{"formula": "trigonal ordered CdSe0.5Te0.5", "sg": "P3m1", "xc": "DFT-PBEsol", "theoretical direct band gap [eV]": 0.151}
{"formula": "rhombohedral ordered EuSe0.5Te0.5", "sg": "R-3m", "case": "under biaxial strain of +0.8% in the (0001) plane", "xc": "DFT-PBE", "⟨vF⟩ [10⁵ m/s]": 1.394, "largest single-site spin moment (m_max) [μ_B]": 6.609, "strain energy [meV per atom]": 0.607, "avg. in-plane stress (+ = tension) [GPa]": 0.526}
{"formula": "orthorhombic Si3Ge2Sn", "sg": "Imm2", "case": "under biaxial strain of -1.2% in the (001) plane", "xc": "DFT-r2SCAN", "volume [Å³/atom]": 22.8}
{"formula": "hexagonal TaWS4", "sg": "P-6m2", "case": "under biaxial strain of -1% in the (0001) plane", "xc": "DFT (LDA)", "theoretical band gap [eV]": 0.00}
{"formula": "NaAu2", "sg": "Fd-3m", "case": "at 2.5 GPa", "expt.": "NaAu2 (C15, Fd-3m) at ambient pressure: a = 7.85 Å", "xc": "DFT-PBEsol", "unit-cell edge length a [angstrom]": 7.771, "crystallographic density Dx [g/cm³]": 11.80, "mean NN distance [angstrom]": 2.906}
{"formula": "trigonal ordered Sn0.25Si0.25Ge0.5", "sg": "P3m1", "case": "[11-20] axis strained by +2.4%, remaining dimensions unchanged", "xc": "DFT-PBE", "mean NN distance [angstrom]": 2.521, "shortest center-to-vertex distance in the Ge coordination polyhedron [angstrom]": 2.427, "maximum first-shell Ge–neighbour separation r_max [angstrom]": 2.694}
{"formula": "orthorhombic HfZr2TiO8", "sg": "C222", "case": "under biaxial strain of +3% in the (001) plane", "xc": "DFT-r2SCAN", "volume [Å³/atom]": 13.8}
{"formula": "monoclinic ZrTi3Si3Ge", "sg": "Pm", "case": "under biaxial strain of +2.4% in the (001) plane", "xc": "r2SCAN+rVV10", "DOS within ~0.2 eV of EF [states/eV per atom]": 0.284}
{"formula": "cubic SrCaZr2O6", "sg": "Fm-3m", "xc": "DFT-HSE06", "theoretical band gap [eV]": 4.87}
{"formula": "MoSTe", "case": "2D slab", "xc": "DFT-PBEsol", "remark": "doubtful", "ionization energy [eV]": 5.80}
{"formula": "AlTaO4", "sg": "Cmmm", "xc": "SevenNet-l3i5 (machine-learned potential)", "bulk elastic modulus [GPa]": 213}
{"formula": "hexagonal ScIn2AlO6", "sg": "P-6m2", "xc": "DFT-PBE", "volume [Å³/atom]": 12.2}